{"formula": "orthorhombic strontium gadolinium oxide (Sr₂GdO₄)", "sg": "Pbam", "xc": "r2SCAN", "mean on-site interatomic force constant (IFC) for Sr [N/m]": 118, "mean on-site interatomic force constant (IFC) for Gd [N/m]": 207, "mean on-site interatomic force constant (IFC) for O [N/m]": 102}
{"formula": "monoclinic TlSbF₄", "sg": "P2₁/c", "xc": "r2SCAN", "mean on-site interatomic force constant (IFC) for Tl [N/m]": 29, "mean on-site interatomic force constant (IFC) for Sb [N/m]": 310, "mean on-site interatomic force constant (IFC) for F [N/m]": 89}